Computed values

At the r2SCAN level, the inclusion of four hexagonally stacked layers on (111) in AlP [F-43m] (both faces together, repeated every 51 Å) (remark: not checked against measurements; a shift away from the gap comes only from the repetition) shows a calculated band gap narrowing of 0.010 eV, a valence band edge relative to the perfect crystal's of 0.052 eV and a conduction band edge relative to the perfect crystal's of 0.042 eV. According to r2SCAN, the coherent twin boundary on (111) in cadmium telluride (CdTe) [F4̄3m] (a rotation twin, repeated every 34 Å) (remark: not checked against measurements; a shift away from the gap comes only from the repetition) has a calculated band gap narrowing of -0.004 eV, a valence band edge relative to the perfect crystal's of 0.002 eV and a conduction band edge relative to the perfect crystal's of 0.006 eV. At the r2SCAN level, the antiphase boundary on (110) in aluminum antimonide (AlSb) [F4̄3m] (under 3% compressive strain along the plane's normal, counting the work against that constant stress, repeated every 30 Å) (remark: not checked against measurements) shows a calculated band gap narrowing of 0.307 eV, a valence band edge relative to the perfect crystal's of 0.251 eV and a conduction band edge relative to the perfect crystal's of -0.056 eV. According to HSE06 on r2SCAN geometries, the I2 stacking fault on (0001) in beryllia (BeO) [P6₃mc] (under 3% tensile strain along the plane's normal, counting the work against that constant stress, repeated every 50 Å) (remark: not checked against measurements) has a calculated band gap narrowing of 0.066 eV, a valence band edge relative to the perfect crystal's of 0.044 eV, a conduction band edge relative to the perfect crystal's of -0.022 eV and a calculated band gap without the fault of 9.169 eV. At the r2SCAN level, the inversion domain boundary of the type IDB* on (10-10) in gallium(III) nitride (GaN) [P6₃mc] (repeated every 30 Å) (remark: not checked against measurements; a shift away from the gap comes only from the repetition) shows a calculated band gap narrowing of 0.001 eV, a valence band edge relative to the perfect crystal's of 0.014 eV and a conduction band edge relative to the perfect crystal's of 0.013 eV. At the TASK on r2SCAN geometries level, the coherent twin boundary on (111) in boron nitride (BN) [F4̄3m] (a rotation twin, under 2% tensile biaxial strain in the plane, repeated every 36 Å) (remark: not checked against measurements; a shift away from the gap comes only from the repetition) shows a calculated band gap narrowing of -0.063 eV, a valence band edge relative to the perfect crystal's of -0.006 eV and a conduction band edge relative to the perfect crystal's of 0.057 eV. At the r2SCAN level, the extrinsic stacking fault on (111) in gallium antimonide (GaSb) [F4̄3m] (repeated every 57 Å) (remark: not checked against measurements; a shift away from the gap comes only from the repetition) shows a calculated band gap narrowing of 0.009 eV, a valence band edge relative to the perfect crystal's of 0.021 eV and a conduction band edge relative to the perfect crystal's of 0.012 eV. At the TASK on r2SCAN geometries level, the extrinsic stacking fault on (111) in silicon (Si) [Fd3̄m] (repeated every 50 Å) (remark: not checked against measurements; a shift away from the gap comes only from the repetition) shows a calculated band gap narrowing of 0.014 eV, a valence band edge relative to the perfect crystal's of 0.049 eV and a conduction band edge relative to the perfect crystal's of 0.035 eV. According to TASK on r2SCAN geometries, the intrinsic stacking fault on (111) in zinc(II) sulfide (ZnS) [F4̄3m] (repeated every 44 Å) (remark: not checked against measurements; a shift away from the gap comes only from the repetition) has a calculated band gap narrowing of -0.009 eV, a valence band edge relative to the perfect crystal's of 0.004 eV and a conduction band edge relative to the perfect crystal's of 0.014 eV. According to HSE06 on r2SCAN geometries, the intrinsic stacking fault on (111) in boron phosphide (BP) [F4̄3m] (repeated every 45 Å) (remark: a shift away from the gap comes only from the repetition) has a calculated band gap narrowing of 0.025 eV, a valence band edge relative to the perfect crystal's of 0.065 eV and a conduction band edge relative to the perfect crystal's of 0.040 eV. At the r2SCAN level, the intrinsic stacking fault on (111) in indium(III) antimonide (InSb) [F4̄3m] (under 2% tensile biaxial strain in the plane, repeated every 52 Å) (remark: not checked against measurements) shows a calculated band gap narrowing of 0.162 eV, a valence band edge relative to the perfect crystal's of 0.151 eV and a conduction band edge relative to the perfect crystal's of -0.011 eV. According to TASK on r2SCAN geometries, the coherent twin boundary through the cations on (111) in scandium mononitride (ScN) [Fm3̄m] (repeated every 28 Å) (remark: not checked against measurements) has a calculated band gap narrowing of 0.061 eV, a valence band edge relative to the perfect crystal's of 0.040 eV and a conduction band edge relative to the perfect crystal's of -0.021 eV. According to HSE06 on r2SCAN geometries, the intrinsic stacking fault on (111) in indium(III) phosphide (InP) [F4̄3m] (under 3% tensile strain along the plane's normal, counting the work against that constant stress, repeated every 49 Å) (remark: not checked against measurements; a shift away from the gap comes only from the repetition) has a calculated band gap narrowing of -0.002 eV, a valence band edge relative to the perfect crystal's of 0.008 eV and a conduction band edge relative to the perfect crystal's of 0.010 eV. At the HSE06 on r2SCAN geometries level, the intrinsic stacking fault on (111) in germanium (Ge) [Fd3̄m] (under 2% tensile biaxial strain in the plane, repeated every 46 Å) (remark: not checked against measurements; the cell has little or no gap; a shift away from the gap comes only from the repetition) shows a calculated band gap narrowing of 0.129 eV, a valence band edge relative to the perfect crystal's of -0.006 eV and a conduction band edge relative to the perfect crystal's of -0.135 eV. At the r2SCAN level, the I1 stacking fault on (0001) in zinc(II) oxide (ZnO) [P6₃mc] (under 3% tensile strain along the plane's normal, counting the work against that constant stress, repeated every 51 Å) (remark: not checked against measurements) shows a calculated band gap narrowing of 0.014 eV, a valence band edge relative to the perfect crystal's of 0.007 eV and a conduction band edge relative to the perfect crystal's of -0.007 eV. At the r2SCAN level, the antiphase boundary on (110) in indium(III) arsenide (InAs) [F4̄3m] (after sliding sideways from the ideal structure, under 2% tensile biaxial strain in the plane, repeated every 30 Å) (remark: not checked against measurements; a shift away from the gap comes only from the repetition; the bands overlap) shows a calculated band gap narrowing of 0.144 eV, a valence band edge relative to the perfect crystal's of 0.364 eV and a conduction band edge relative to the perfect crystal's of 0.220 eV.